First-principles data

The initial uptake of RuO4 after the inhibitor butylphosphonic acid (100 Pa; a layer with a one-molecule gap in each cell wherever it stays, which leaves SiOCH with none) on bare Ru(0001) versus methylated amorphous SiO2 (a model of SiOCH), with 2.8 Si-CH3 and 1.4 OH per nm² (precursor partial pressure 10 Pa) was studied in transition-state theory on r²SCAN+rVV10 (no better than guessing on published processes) (remark: this method missed its lab check on sticking probabilities; first steps on ideal surfaces, not a film's selectivity; one patch of a glass that a learned potential made; the slab may have a lower form; this approach missed its lab check on selectivity; uptake on Ru(0001) is rough; uptake on SiOCH may be too low), where its log10 of the uptake rate ratio of Ru(0001) to SiOCH at 150 °C equals 13.2 and its log10 of the uptake rate ratio of Ru(0001) to SiOCH at 250 °C equals 11.5.